Computed values

LaMg4Rh2 [P42/mnm, No. 136] by r²SCAN => net magnetic moment μ 0.00 μ_B/atom